Simulation summary

crystal  symmetry  case  theory  remark  result
spinel MgV2O4  Fd-3m  -0.8% uniaxial strain along [001]  r²SCAN  not the ground state  calculated E_g 0.00 eV
Ni3Pb  I4/mmm  -  PBEsol  -  volume per atom 13.1 Å^3/atom